BaAg2Te2 (I4/mmm) by r2SCAN+rVV10 -> nearest-neighbour Ag–Te distance 2.89 Å, nearest-neighbour Ba–Te distance 3.62 Å
Pt7InP2 (I4/mmm, tetragonal) by DFT (r2SCAN) -> nearest-neighbour Pt–P distance 2.39 Å, nearest-neighbour Pt–In distance 2.80 Å
Mg2Co5SiB2 (P4/mbm, tetragonal) by DFT (r2SCAN) -> nearest-neighbour Co–B distance 2.02 Å, nearest-neighbour Co–Si distance 2.37 Å, nearest-neighbour Mg–B distance 2.46 Å
Ce3AlVS7 (P63, hexagonal) by DFT (r2SCAN) -> nearest-neighbour Al–S distance 2.23 Å, nearest-neighbour V–S distance 2.52 Å, nearest-neighbour Ce–S distance 2.87 Å
Hf3TiBi4 (Pmmn, orthorhombic) by r2SCAN+rVV10 -> nearest-neighbour Ti–Bi distance 2.94 Å, nearest-neighbour Hf–Bi distance 2.98 Å
δ-Cd(IO3)2 by r2SCAN+rVV10 -> nearest-neighbour I–O distance 1.82 Å, nearest-neighbour Cd–O distance 2.27 Å
BaMgS2 (Pnma, orthorhombic) by r2SCAN+rVV10 -> nearest-neighbour Mg–S distance 2.41 Å, nearest-neighbour Ba–S distance 3.19 Å
Co3NiP2 (Pmc21) by DFT (r2SCAN) -> nearest-neighbour Co–P distance 2.12 Å, nearest-neighbour Ni–P distance 2.26 Å
Zr4TiAg (P4/mmm) by DFT (r2SCAN) -> nearest-neighbour Zr–Ti distance 2.99 Å, nearest-neighbour Zr–Ag distance 3.02 Å
CaCuGa2 (Cmcm, orthorhombic) by DFT (r2SCAN) -> nearest-neighbour Cu–Ga distance 2.51 Å, nearest-neighbour Ca–Cu distance 2.95 Å
GdNi2Si2 (I4/mmm, tetragonal) by DFT (r2SCAN) -> nearest-neighbour Ni–Si distance 2.29 Å, nearest-neighbour Gd–Si distance 3.06 Å
NiPdZn2 (Fm-3m) by DFT (r2SCAN) -> nearest-neighbour Ni–Zn distance 2.55 Å, nearest-neighbour Pd–Zn distance 2.55 Å
Ag2CuF4 (Cmmm, orthorhombic) by DFT (r2SCAN) -> nearest-neighbour Cu–F distance 1.94 Å, nearest-neighbour Ag–F distance 2.37 Å
RbKUBr6 (P-31c, trigonal) by r2SCAN+U -> nearest-neighbour U–Br distance 2.80 Å, nearest-neighbour K–Br distance 3.29 Å, nearest-neighbour Rb–Br distance 3.46 Å
NaTlCeCl6 (P-31c) by r2SCAN+rVV10 -> nearest-neighbour Ce–Cl distance 2.63 Å, nearest-neighbour Na–Cl distance 2.77 Å, nearest-neighbour Tl–Cl distance 3.13 Å
C24H22FeN4O2 (P-1, triclinic) by r2SCAN+rVV10 -> nearest-neighbour N–H distance 1.03 Å, nearest-neighbour H–C distance 1.08 Å, nearest-neighbour C–O distance 1.24 Å, nearest-neighbour N–C distance 1.34 Å, shortest C–C distance 1.39 Å, nearest-neighbour Fe–C distance 2.02 Å
La3Ni2Ga4 (C2/m, monoclinic) by DFT (r2SCAN) -> nearest-neighbour Ni–Ga distance 2.39 Å, nearest-neighbour La–Ni distance 3.13 Å, nearest-neighbour La–Ga distance 3.17 Å
ScNi6Sn6 (P6/mmm, hexagonal) by DFT (r2SCAN) -> nearest-neighbour Ni–Sn distance 2.61 Å, nearest-neighbour Sc–Sn distance 2.81 Å
LiY3Rh2 (P-3m1, trigonal) by DFT (r2SCAN) -> nearest-neighbour Y–Rh distance 2.93 Å, nearest-neighbour Li–Y distance 3.01 Å
HfNbSn4 (I4/mcm, tetragonal) by DFT (r2SCAN) -> nearest-neighbour Hf–Nb distance 2.88 Å, nearest-neighbour Nb–Sn distance 2.96 Å
Ta5Mo4Zn (P4/mmm, tetragonal) by DFT (r2SCAN) -> nearest-neighbour Ta–Mo distance 2.74 Å, nearest-neighbour Ta–Zn distance 2.76 Å
Sc5Co2Pt (I4/mcm, tetragonal) by DFT (r2SCAN) -> shortest Co–Co distance 2.17 Å, nearest-neighbour Sc–Co distance 2.67 Å, nearest-neighbour Sc–Pt distance 2.85 Å
Rb2SrMnF6 (Fm-3m, cubic) by r2SCAN+U -> nearest-neighbour Mn–F distance 2.11 Å, nearest-neighbour Sr–F distance 2.36 Å, nearest-neighbour Rb–F distance 3.16 Å
Cs2Cd2SnTe4 (C2/m, monoclinic) by r2SCAN+rVV10 -> nearest-neighbour Cd–Te distance 2.76 Å, nearest-neighbour Sn–Te distance 3.22 Å, nearest-neighbour Cs–Te distance 3.86 Å
MgMnVF6 (P42nm, tetragonal) by r2SCAN+U -> nearest-neighbour Mg–F distance 1.99 Å, nearest-neighbour V–F distance 2.08 Å, nearest-neighbour Mn–F distance 2.10 Å
RaInIO6 (P312, trigonal) by DFT (r2SCAN) -> nearest-neighbour I–O distance 1.89 Å, nearest-neighbour In–O distance 2.17 Å, nearest-neighbour Ra–O distance 2.78 Å
BaSrLaBiO6 (Pc) by DFT (r2SCAN) -> nearest-neighbour Bi–O distance 2.10 Å, nearest-neighbour La–O distance 2.40 Å, nearest-neighbour Sr–O distance 2.42 Å, nearest-neighbour Ba–O distance 2.61 Å
Sc2MgPt4Ga (P4/mmm, tetragonal) by DFT (r2SCAN) -> nearest-neighbour Pt–Ga distance 2.77 Å, nearest-neighbour Sc–Pt distance 2.77 Å, nearest-neighbour Mg–Pt distance 2.78 Å
Ca3Y3Pd4 (Amm2, orthorhombic) by DFT (r2SCAN) -> shortest Pd–Pd distance 2.91 Å, nearest-neighbour Y–Pd distance 2.99 Å, nearest-neighbour Ca–Pd distance 3.02 Å
Sr3Ca2Mg4 (P-3m1, trigonal) by DFT (r2SCAN) -> nearest-neighbour Ca–Mg distance 3.38 Å, shortest Mg–Mg distance 3.42 Å, nearest-neighbour Sr–Mg distance 3.45 Å
CsRb3W2S8 (P-3m1, trigonal) by r2SCAN+rVV10 -> nearest-neighbour W–S distance 2.17 Å, nearest-neighbour Rb–S distance 3.17 Å, nearest-neighbour Cs–S distance 3.43 Å
CsKHfS3 (C2/c, monoclinic) by r2SCAN+rVV10 -> nearest-neighbour Hf–S distance 2.36 Å, nearest-neighbour K–S distance 3.02 Å, nearest-neighbour Cs–S distance 3.52 Å